Simulation summary

compound	symmetry	case	functional	electronic density of states near the Fermi level (within about 0.4 eV) [states/eV per atom]
SrMg₂Cu₂Sn₂	R-3m, rhombohedral	indium substituting for magnesium, 1 in every 8 substituted	GGA-PBEsol	0.268
CaCuBi	P6₃mc, hexagonal	tellurium substituting for bismuth, 1 in every 8 substituted	GGA-PBEsol	0.281
Pd₂Au₅Zn	Pbam, orthorhombic	platinum substituting for gold (site 3 of 3), 1 in every 20 substituted	MS-PBEl	0.329
CoNi₃Al₄	Pmmm, orthorhombic	-	HSE	0.282